First-principles data

Calculations on a Pca2_1 Hf0.5Zr0.5O2 (101) slab in vacuum (12 cation layers) (clean slab, c as the polar axis, Hf layers alternating with Zr layers) with r2SCAN+rVV10 (remark: not checked against measurements; it may have no barrier to the lower form; only metastable) yield a distance between cation planes 7 and 8, counting from the positively polarised side of 1.841 Å, a distance between cation planes 8 and 9, counting from the positively polarised side of 1.825 Å, a distance between cation planes 9 and 10, counting from the positively polarised side of 1.875 Å, a distance between cation planes 10 and 11, counting from the positively polarised side of 1.937 Å and a distance between cation planes 11 and 12, counting from the positively polarised side of 1.604 Å.

Calculations on a Pca2_1 ZrO2 (101) slab in vacuum (8 cation layers) (top and bottom surfaces each losing 2 O per 37 Å² cell and gaining 2 F per O lost, polar direction c) with r2SCAN+rVV10 (remark: not checked against measurements; it may have no barrier to the lower form; only metastable) yield a distance between cation planes 7 and 8, counting from the positively polarised side of 1.833 Å.

Calculations on a free-standing (101) film of 8 cation layers cut from polar orthorhombic (Pca21) HfO2 (polar axis c, with 1 × (O²⁻ added on the positive face and O²⁻ taken off on the negative face) per 36 Å² cell) with r2SCAN+rVV10 (remark: not checked against measurements) yield a distance between cation planes 7 and 8, counting from the positively polarised side of 1.698 Å.

Calculations on the 14-cation-layer α-Al2O3(01-12) slab (corundum, R-3c) in vacuum (orientation given in the axes of a 4.8 × 4.8 × 13.0 Å cell, both faces clean) with r2SCAN+rVV10 (remark: not checked against measurements) yield a cation layer 7–8 spacing (surface layer = 1, avg. of both sides) of 1.414 Å.